According to optB88-vdW//rev-vdW-DF2, the reaction HCOOH* + F* → HCOO* + HF* on Mo(111) (remark: the same calculation in rev-vdW-DF2 missed its lab check) has an activation barrier from the separately adsorbed reactants of 0.52 eV.